| crystal | space group | theory | remark | highest-frequency Γ mode without LO–TO splitting [cm-1] |
|---|---|---|---|---|
| PtPdSi | C2/m | SevenNet-l3i5 (machine-learned potential) | doubtful; without LO-TO splitting | 323 |
| ScInN2 | P4/mmm | GGA-PBEsol | without LO-TO splitting | 508 |
| ordered NiGe0.5Si0.5 | No. 31 | SevenNet-0 (machine-learned potential) | without LO-TO splitting | 339 |
| AgCu2Sn | No. 31 | PET-OMAD-S (machine-learned potential) | without LO-TO splitting | 193 |